Computed values

MACE-MPA-0 (machine-learned potential) predicts that FePt4Ni7 (P-1) has a lowest optical phonon frequency at Γ (imaginary shown as negative) of 85.56 cm⁻¹.
SevenNet-0 (machine-learned potential) gives HfNiAs2 (Pnma) a lowest optical phonon frequency at Γ (imaginary shown as negative) of 33.61 cm⁻¹.
PET-OMAD-S (machine-learned potential) predicts that In2S2Se (C2/c) has a lowest optical phonon frequency at Γ (imaginary shown as negative) of 53.77 cm⁻¹.
PET-OMat-S (machine-learned potential) gives TaNb2Mo3 (Cmmm) a lowest optical phonon frequency at Γ (imaginary shown as negative) of 55.36 cm⁻¹.
GGA-PBEsol gives SrMgAl4 (P6/mmm) a lowest optical phonon frequency at Γ (imaginary shown as negative) of 104.3 cm⁻¹.
PET-OMAD-S (machine-learned potential) gives Mo2AsS2 (P2_1/m) a lowest optical phonon frequency at Γ (imaginary shown as negative) of 107.7 cm⁻¹.
rVV10 predicts that ZrHfS2Te2 (Cm) has a lowest optical phonon frequency at Γ (imaginary shown as negative) of 59.50 cm⁻¹.
GGA-PBEsol predicts that ZnNbF6 (P312) has a lowest optical phonon frequency at Γ (imaginary shown as negative) of 107.2 cm⁻¹.
PET-MAD-S 1.6+D3(BJ) (machine-learned potential) predicts that K2RbH2F (I4/mmm) has a lowest optical phonon frequency at Γ (imaginary shown as negative) of 62.82 cm⁻¹.
r²SCAN gives Ga5Mn2Ti (I4/mmm) a lowest optical phonon frequency at Γ (imaginary shown as negative) of 114.5 cm⁻¹.
GGA-PBEsol predicts that ZnCo3 (P4/mmm) has a lowest optical phonon frequency at Γ (imaginary shown as negative) of 144.8 cm⁻¹.
GGA-PBEsol predicts that Cu4Ni3Hf2 (C2/m) has a lowest optical phonon frequency at Γ (imaginary shown as negative) of 79.19 cm⁻¹.
PET-MAD-S 1.6 (machine-learned potential) predicts that Pt3Sc2Ca (P4/mmm) has a lowest optical phonon frequency at Γ (imaginary shown as negative) of 53.51 cm⁻¹.
MEAM (force field) gives Co3Fe (P-3m1) a lowest optical phonon frequency at Γ (imaginary shown as negative) of 51.36 cm⁻¹.
GGA-PBEsol gives Sn2Au2CuAg (Cmme) a lowest optical phonon frequency at Γ (imaginary shown as negative) of 24.69 cm⁻¹.
SevenNet-0 (machine-learned potential) gives SrRuP (P4/nmm) a lowest optical phonon frequency at Γ (imaginary shown as negative) of 54.24 cm⁻¹.
GGA-PBEsol gives NbRbFr2Te4 (I-42m) a lowest optical phonon frequency at Γ (imaginary shown as negative) of 24.31 cm⁻¹.
GGA-PBEsol predicts that Pt2IrY3Mg3 (P-62m) has a lowest optical phonon frequency at Γ (imaginary shown as negative) of 76.60 cm⁻¹.
GGA-PBEsol predicts that FeScSi (I4/mmm) has a lowest optical phonon frequency at Γ (imaginary shown as negative) of 184.2 cm⁻¹.
PET-OMat-S (machine-learned potential) gives BaSr3Cu2 (C2/m) a lowest optical phonon frequency at Γ (imaginary shown as negative) of 25.32 cm⁻¹.
GGA-PBEsol gives Y2Ge3N4O3 (P-42_1m) a lowest optical phonon frequency at Γ (imaginary shown as negative) of 41.28 cm⁻¹.
MACE-MPA-0 (machine-learned potential) predicts that GaNiV (P6_3/mmc) has a lowest optical phonon frequency at Γ (imaginary shown as negative) of 58.14 cm⁻¹.
MACE-MPA-0 (machine-learned potential) predicts that NbHf4N4 (I4/m) has a lowest optical phonon frequency at Γ (imaginary shown as negative) of 99.37 cm⁻¹.
PET-OMat-S+D3(BJ) (machine-learned potential) gives RhPCl2 (P3m1) a lowest optical phonon frequency at Γ (imaginary shown as negative) of 106.5 cm⁻¹.
SevenNet-l3i5 (machine-learned potential) predicts that Ni2CoTa (I-4m2) has a lowest optical phonon frequency at Γ (imaginary shown as negative) of 137.5 cm⁻¹.
rVV10 gives PdTaTe2 (P2_1/c) a lowest optical phonon frequency at Γ (imaginary shown as negative) of 44.18 cm⁻¹.
GGA-PBEsol predicts that IrRu2O6 (P-3m1) has a lowest optical phonon frequency at Γ (imaginary shown as negative) of 158.1 cm⁻¹.
GGA-PBEsol predicts that SnNiPd (P2_1/m) has a lowest optical phonon frequency at Γ (imaginary shown as negative) of 77.67 cm⁻¹.
GGA-PBEsol gives Al2Ga3P4Sb (Imm2) a lowest optical phonon frequency at Γ (imaginary shown as negative) of 52.24 cm⁻¹.
PET-OMAD-S (machine-learned potential) gives Hf3C2N (P-3m1) a lowest optical phonon frequency at Γ (imaginary shown as negative) of 103.0 cm⁻¹.
GGA-PBEsol gives IrHf4As (P4/mcc) a lowest optical phonon frequency at Γ (imaginary shown as negative) of 72.30 cm⁻¹.
PET-OMAD-S (machine-learned potential) gives CaAuAl (P-62m) a lowest optical phonon frequency at Γ (imaginary shown as negative) of 62.37 cm⁻¹.